Computed values

Within r2SCAN, Ba5Mg4In4(101) in C2/m (4.7 Å slab) is found to have a calculated band-gap energy of 0.00 eV.